When the (010) surface of La3Ni3Ge2 (space group Cmcm) (10.3 Å film) is calculated with HSE06 (remark: doubtful: it includes the strain energy of another functional's geometry), the surface energy is 0.84 J/m².